## Ti₃Rh₂Pt (No. 123)
DFT-r2SCAN results
mean Bader charge (Ti): 1.41 e
mean Bader charge (Rh): -1.41 e
mean Bader charge (Pt): -1.42 e

## Rb4ThMo4O16 (C2/c)
DFT-r2SCAN results
mean Bader charge (Rb): 0.89 e
mean Bader charge (Th): 2.92 e
mean Bader charge (Mo): 2.71 e
mean Bader charge (O): -1.08 e

## Ba₈Ag₂In₃ (No. 65)
DFT-r2SCAN results
mean Bader charge (Ba): 1.01 e
mean Bader charge (Ag): -1.57 e
mean Bader charge (In): -1.64 e

## SrCa₂N (No. 166)
r2SCAN+rVV10 results
mean Bader charge (Sr): -0.58 e
mean Bader charge (Ca): 1.33 e
mean Bader charge (N): -2.09 e

## Zr2CoPt (Amm2)
DFT-r2SCAN results
mean Bader charge (Zr): 1.57 e
mean Bader charge (Co): -1.19 e
mean Bader charge (Pt): -1.95 e

## Sr₂BiSbO₆ (No. 201)
DFT-r2SCAN results
mean Bader charge (Sr): 1.65 e
mean Bader charge (Bi): 1.98 e
mean Bader charge (Sb): 3.02 e
mean Bader charge (O): -1.38 e

## Pm₂O₃ (No. 164)
DFT-r2SCAN results
mean Bader charge (Pm): 2.14 e
mean Bader charge (O): -1.43 e

## La2Y3ScTe6 (C2/m)
r2SCAN+rVV10 results
mean Bader charge (La): 1.42 e
mean Bader charge (Y): 1.65 e
mean Bader charge (Sc): 1.52 e
mean Bader charge (Te): -1.55 e

## Na₂IrCuH₆ (No. 164)
DFT-r2SCAN results
mean Bader charge (Na): 0.86 e
mean Bader charge (Ir): -0.05 e
mean Bader charge (Cu): 0.36 e
mean Bader charge (H): -0.34 e

## Zr₂TiPd₄P₄ (No. 6)
DFT-r2SCAN results
mean Bader charge (Zr): 1.73 e
mean Bader charge (Ti): 1.52 e
mean Bader charge (Pd): -0.37 e
mean Bader charge (P): -0.87 e

## Y₇C₃OI₆ (No. 51)
r2SCAN+rVV10 results
mean Bader charge (Y): 1.84 e
mean Bader charge (C): -2.35 e
mean Bader charge (O): -1.45 e
mean Bader charge (I): -0.73 e

## monoclinic Cr₃Te₄
r2SCAN+rVV10 results
mean Bader charge (Cr): 0.97 e
mean Bader charge (Te): -0.73 e

## RbNiPuS₃ (No. 63)
DFT-r2SCAN results
mean Bader charge (Rb): 0.84 e
mean Bader charge (Ni): 0.54 e
mean Bader charge (Pu): 1.86 e
mean Bader charge (S): -1.08 e

## YMg₂Ag₂Sn₂ (No. 166)
DFT-r2SCAN results
mean Bader charge (Y): 1.60 e
mean Bader charge (Mg): 1.54 e
mean Bader charge (Ag): -1.10 e
mean Bader charge (Sn): -1.24 e

## Ho₃SbO₃ (No. 12)
DFT-r2SCAN results
mean Bader charge (Ho): 2.02 e
mean Bader charge (Sb): -1.71 e
mean Bader charge (O): -1.45 e

## CaSi₂ (No. 212)
DFT-r2SCAN results
mean Bader charge (Ca): 1.40 e
mean Bader charge (Si): -0.70 e

## Cu2Zn3 (Fdd2)
DFT-r2SCAN results
mean Bader charge (Cu): -0.17 e
mean Bader charge (Zn): 0.11 e

## C2H8N5O3P (P21/c)
r2SCAN+rVV10 results
mean Bader charge (C): 1.72 e
mean Bader charge (H): 0.40 e
mean Bader charge (P): 3.66 e
mean Bader charge (O): -1.52 e
mean Bader charge (N): -1.15 e

## RbTlMo2O8 (P-3m1)
DFT-r2SCAN results
mean Bader charge (Rb): 0.91 e
mean Bader charge (Tl): 1.87 e
mean Bader charge (Mo): 2.73 e
mean Bader charge (O): -1.03 e

## Ca₃InAl (No. 63)
DFT-r2SCAN results
mean Bader charge (Ca): 1.22 e
mean Bader charge (In): -1.87 e
mean Bader charge (Al): -1.77 e

## Pt₃Bi₂S₂ (No. 199)
DFT-r2SCAN results
mean Bader charge (Pt): -0.28 e
mean Bader charge (Bi): 0.86 e
mean Bader charge (S): -0.44 e

## Cs₂TiTa₆O₁₈ (No. 164)
DFT-r2SCAN results
mean Bader charge (Cs): 0.92 e
mean Bader charge (Ti): 2.43 e
mean Bader charge (Ta): 3.01 e
mean Bader charge (O): -1.24 e

## Ni7AlSb2P2 (I4/mmm)
DFT-r2SCAN results
mean Bader charge (Ni): -0.29 e
mean Bader charge (Al): 1.99 e
mean Bader charge (Sb): 0.28 e
mean Bader charge (P): -0.25 e

## Sr₅Ge₂N₆ (No. 15)
DFT-r2SCAN results
mean Bader charge (Sr): 1.47 e
mean Bader charge (Ge): 1.81 e
mean Bader charge (N): -1.83 e

## La₄Ag₂ZnAl (No. 166)
DFT-r2SCAN results
mean Bader charge (La): 1.21 e
mean Bader charge (Ag): -1.19 e
mean Bader charge (Zn): -1.22 e
mean Bader charge (Al): -1.24 e

## AcNiTcO₆ (No. 149)
r2SCAN+U results
mean Bader charge (Ni): 1.39 e
mean Bader charge (Ac): 2.43 e
mean Bader charge (Tc): 2.73 e
mean Bader charge (O): -1.09 e

## Sr2Ti2As2OF2 (I4/mmm)
DFT-r2SCAN results
mean Bader charge (Sr): 1.61 e
mean Bader charge (Ti): 1.55 e
mean Bader charge (As): -1.60 e
mean Bader charge (O): -1.40 e
mean Bader charge (F): -0.87 e

## ordered YMg₀.₈Zn₀.₂ (No. 123)
DFT-r2SCAN results
mean Bader charge (Y): 1.10 e
mean Bader charge (Mg): -0.92 e
mean Bader charge (Zn): -1.81 e

## SrMn₃Br₈ (No. 166)
r2SCAN+U+rVV10 results
mean Bader charge (Sr): 1.56 e
mean Bader charge (Mn): 1.36 e
mean Bader charge (Br): -0.70 e

## HfCrMn (No. 6)
DFT-r2SCAN results
mean Bader charge (Hf): 1.15 e
mean Bader charge (Cr): -0.46 e
mean Bader charge (Mn): -0.70 e

## Sc₂SnTe (No. 141)
r2SCAN+rVV10 results
mean Bader charge (Sc): 1.53 e
mean Bader charge (Sn): -1.69 e
mean Bader charge (Te): -1.38 e

## La₃FeAl₃Si₂ (No. 189)
DFT-r2SCAN results
mean Bader charge (La): 1.31 e
mean Bader charge (Fe): -1.19 e
mean Bader charge (Al): 0.28 e
mean Bader charge (Si): -1.79 e